compound & symmetry & system & method & result & observed \\
\hline
Mg$_{2}$Pt$_{9}$Zr & P4/mmm & nickel on the platinum site (Ni$_{\mathrm{Pt}}$) (site 1 of 4), 1 in 18 & DFT-r2SCAN & lattice parameter along the a axis 3.954 angstrom; length of lattice vector c 11.79 angstrom; average bond length at the dopant site (12 nearest neighbors) 2.782 angstrom; relative change in mean atomic volume -1.040 % & - \\
palladium monosulfide & P4$_{2}$/mmc & - & DFT-r2SCAN & lattice parameter along the a axis 3.498 angstrom; length of lattice vector c 6.165 angstrom; volumetric mass density 6.098 g cm⁻³; average nearest-neighbor distance ⟨d$_{NN}$⟩ 2.331 angstrom; shortest nearest-neighbor distance 2.331 angstrom & PdS (P42/m): density = 6.7 g/cm³ (300 K) \\
Sc2AgGa & Fm-3m & Pt substituting for Ga, 1 in 8 & DFT-r2SCAN & lattice parameter along the a axis 6.761 angstrom; average bond length at the dopant site (8 nearest neighbors) 2.858 angstrom; relative change in mean atomic volume -0.469 % & - \\
As$_{2}$GeTe$_{4}$ & R$\bar{3}$m & - & r2SCAN+rVV10 & lattice parameter along the a axis 4.087 angstrom; length of lattice vector c 40.43 angstrom & a = 4.083, c = 40.38 Å (trigonal) \\
CuHfInSe$_{4}$ & Imma & - & DFT-r2SCAN & lattice parameter along the a axis 7.642 angstrom; b-axis lattice constant 7.759 angstrom; length of lattice vector c 11.22 angstrom & - \\
ordered In$_{0.6}$Al$_{0.4}$Sb & Cm & - & DFT-r2SCAN & lattice parameter along the a axis 7.834 angstrom; b-axis lattice constant 22.61 angstrom; length of lattice vector c 4.531 angstrom & - \\
iridium disulphide & Pa$\bar{3}$ & - & DFT-r2SCAN & lattice parameter along the a axis 5.717 angstrom; volumetric mass density 9.113 g cm⁻³; average nearest-neighbor distance ⟨d$_{NN}$⟩ 2.357 angstrom; mean Ir–neighbor distance (6 nearest neighbors) 2.357 angstrom & IrS2 (Pnma): density = 8.43 g/cm³ (298 K) \\
triiron tetraoxide & Amm2 & boron on the iron site (B$_{\mathrm{Fe}}$) (site 1 of 2), 1 in 18 & DFT-r2SCAN & lattice parameter along the a axis 10.00 angstrom; b-axis lattice constant 2.786 angstrom; length of lattice vector c 9.866 angstrom; average bond length at the dopant site (6 nearest neighbors) 2.190 angstrom; relative change in mean atomic volume 2.188 % & - \\